## cubic perovskite CaMoO3 (Pm-3m, no. 221)
PBEsol results
density of states within about 0.2 eV of the Fermi level: 0.348 states/eV per atom